HgMnBr4 (No. 166) was studied in HSE, where its calculated band gap equals 3.08 eV.